{"formula": "an N vacancy near the interface of Si3N4 on Si(001)", "case": "0.5 Å into the Si from interface 2, at a site bonded to 3 Si", "xc": "HSE", "remark": "one site in one model; the carrier is trapped on other atoms nearby; its rebonding leaves an atom further out short of a bond", "highest Hirshfeld atomic spin density, on Si, q = 0 [Bohr magnetons]": 0.46}